| compound | space group | system | theory | remark | result |
|---|---|---|---|---|---|
| Cs2PaF7 | C2/c | neutral Li interstitial, 40-atom cell, from the pure elements | r²SCAN | doubtful: it includes the strain energy of another functional's geometry | ΔE_f -1.19 eV |
| hafnium titanium vanadium selenide Hf2Ti2VSe10 | C2/m | - | HSEsol | - | total magnetic moment per atom 0.10 μ_B/atom |
| silver palladium cobalt fluoride Ag2PdCoF6 | P-1 | - | HSE | - | maximum local spin moment 2.749 Bohr magnetons |
| barium niobium iron oxide Ba3NbFe2O9 | P-3m1 | - | r²SCAN | - | maximum local spin moment 3.758 Bohr magnetons |
| lead cadmium tin selenide Pb3CdSn2Se6 | P1 | - | HSE | - | a 4.277 Å; unit-cell parameter b 7.450 Å; cell parameter along the c axis 11.37 Å |
| EuAg5 intermetallic | P6/mmm | potassium on the europium site, substitution level 1/6 | PET-OMat-S (machine-learned potential) | - | substitution energy E_sub 1.02 eV |
| Y2GeCl2 | - | neutral chlorine on the germanium site in a sheet, 45-atom cell, μ_i = μ_i(pure element) | r2SCAN+rVV10+SOC | doubtful: it includes the strain energy of another functional's geometry | ΔE_f -1.22 eV |
| TiFe2Ir intermetallic | F-43m | silver on the iridium site, substitution level 1/8 | GGA-PBEsol | - | density of states within about 0.4 eV of the Fermi energy 0.598 states/eV per atom; near-E_F spin polarization -20.89 %; total magnetization of the cell 37.19 Bohr magnetons; maximum local spin moment 2.883 Bohr magnetons |